With HISS, we obtain for an O vacancy with 2 N in place of 2 O beside it near the interface of monoclinic HfO2(001) on amorphous SiO2 (0.2 Å inside the m-HfO$_2$ layer, measured from interface 1) (remark: one site in one model; the defect moves or rebonds away from this site; includes a wider rearrangement of the stack; the same calculation in HSE06 missed its lab check) an E$_t$ − E$_V$ (0/-2, m-HfO$_2$) of 5.50 eV.